compound	system	functional	remark	core-level C 1s binding-energy shift (relative to C bonded to 3 H and Si in gaseous SiMe3(NC4H8)) [eV]
(101) surface of α-cristobalite SiO<sub>2</sub> with a single-silanol density of 4.9 nm⁻²	C atom (in C6H14NSi; bonded to 3 H and Si; one of 2 alike) of the adsorbed product of the step O-H* + SiMe3(NC4H8) → O-SiMe2(NC4H8)* + CH4, 0.61 nm⁻² coverage	r2SCAN ΔSCF on r2SCAN+rVV10 geometries	not checked against measurements; the product may have lower forms	0.35